Simulation summary

When CaMg₅Bi₄ (P3̄m1) (at 300 K) is calculated with r2SCAN+rVV10, the lattice component of thermal conductivity (κl) is 1.4 W/(m K), the lattice thermal conductivity κl in the absence of isotopic disorder is 1.5 W/(m K), the polycrystalline lattice thermal conductivity (100 nm grain size) is 1.1 W/(m K), the phonon thermal diffusivity Dph is 1.0 mm²/s, the constant-volume volumetric heat capacity ρc_v is 1.38 MJ/(m³ K) and the heat-capacity-weighted anharmonic phonon linewidth as a percentage of frequency is 5.0.

We ran r²SCAN on tetragonal barium molybdate (at 600 K) and found that its lattice component of thermal conductivity (κl) is 1.4 W/(m K), its lattice thermal conductivity κl in the absence of isotopic disorder is 1.4 W/(m K), its polycrystalline lattice thermal conductivity (100 nm grain size) is 1.3 W/(m K), its phonon thermal diffusivity Dph is 0.62 mm²/s, its constant-volume volumetric heat capacity ρc_v is 2.27 MJ/(m³ K) and its heat-capacity-weighted anharmonic phonon linewidth as a percentage of frequency is 5.4.

We ran r2SCAN+rVV10 on Ba₃Sr₃As₄P₂ (P6̄2m) (at 600 K) and found that its lattice component of thermal conductivity (κl) is 1.4 W/(m K), its lattice thermal conductivity κl in the absence of isotopic disorder is 1.4 W/(m K), its polycrystalline lattice thermal conductivity (100 nm grain size) is 1.1 W/(m K), its phonon thermal diffusivity Dph is 1.1 mm²/s, its constant-volume volumetric heat capacity ρc_v is 1.27 MJ/(m³ K) and its heat-capacity-weighted anharmonic phonon linewidth as a percentage of frequency is 4.4.

We ran r2SCAN+rVV10 on Sr₃ScP₃ (Pnma) (at 300 K) and found that its a-axis lattice thermal conductivity is 1.5 W/(m K), its lattice thermal conductivity along the b axis is 3.2 W/(m K) and its c-axis lattice thermal conductivity is 2.0 W/(m K).

We ran r2SCAN+rVV10 on NaSrP (P-62m) (at 600 K) and found that its a-axis lattice thermal conductivity is 1.6 W/(m K), its lattice thermal conductivity along the b axis is 1.6 W/(m K) and its c-axis lattice thermal conductivity is 1.9 W/(m K).

When MgSn₂O₅ (Cmcm) (at 600 K) is calculated with r²SCAN, the a-axis lattice thermal conductivity is 5.2 W/(m K), the lattice thermal conductivity along the b axis is 4.5 W/(m K) and the c-axis lattice thermal conductivity is 5.0 W/(m K).

When BaMg₂V₂O₈ (I4₁/acd) (at 300 K) is calculated with r²SCAN, the lattice component of thermal conductivity (κl) is 3.0 W/(m K), the lattice thermal conductivity κl in the absence of isotopic disorder is 3.1 W/(m K), the polycrystalline lattice thermal conductivity (100 nm grain size) is 2.4 W/(m K), the phonon thermal diffusivity Dph is 1.2 mm²/s, the constant-volume volumetric heat capacity ρc_v is 2.44 MJ/(m³ K) and the heat-capacity-weighted anharmonic phonon linewidth as a percentage of frequency is 1.8.

When Na₃La₉O₃(BO₃)₈ (P6̄2m) (at 300 K) is calculated with r²SCAN, the a-axis lattice thermal conductivity is 2.2 W/(m K), the lattice thermal conductivity along the b axis is 2.2 W/(m K) and the c-axis lattice thermal conductivity is 2.0 W/(m K).

When Ca3Cu2Zn2P4 (P-3m1) (at 300 K) is calculated with r²SCAN, the a-axis lattice thermal conductivity is 7.0 W/(m K), the lattice thermal conductivity along the b axis is 7.0 W/(m K) and the c-axis lattice thermal conductivity is 3.5 W/(m K).

We ran r²SCAN on Sr3MnN3 (Cmcm) (at 300 K) and found that its lattice component of thermal conductivity (κl) is 4.2 W/(m K), its lattice thermal conductivity κl in the absence of isotopic disorder is 4.2 W/(m K), its polycrystalline lattice thermal conductivity (100 nm grain size) is 2.7 W/(m K), its phonon thermal diffusivity Dph is 2.2 mm²/s, its constant-volume volumetric heat capacity ρc_v is 1.95 MJ/(m³ K) and its heat-capacity-weighted anharmonic phonon linewidth as a percentage of frequency is 2.3.

We ran r2SCAN+rVV10 on Rb₃BS₃ (P2₁/c) (at 300 K) and found that its lattice component of thermal conductivity (κl) is 0.51 W/(m K), its lattice thermal conductivity κl in the absence of isotopic disorder is 0.51 W/(m K), its polycrystalline lattice thermal conductivity (100 nm grain size) is 0.46 W/(m K), its phonon thermal diffusivity Dph is 0.41 mm²/s, its constant-volume volumetric heat capacity ρc_v is 1.25 MJ/(m³ K) and its heat-capacity-weighted anharmonic phonon linewidth as a percentage of frequency is 6.4.

We ran r2SCAN+rVV10 on cadmium indium selenide (CdIn₂Se₄) (I4̄2m) (at 600 K) and found that its lattice component of thermal conductivity (κl) is 2.0 W/(m K), its lattice thermal conductivity κl in the absence of isotopic disorder is 2.0 W/(m K), its polycrystalline lattice thermal conductivity (100 nm grain size) is 1.5 W/(m K), its phonon thermal diffusivity Dph is 1.4 mm²/s, its constant-volume volumetric heat capacity ρc_v is 1.44 MJ/(m³ K) and its heat-capacity-weighted anharmonic phonon linewidth as a percentage of frequency is 2.7.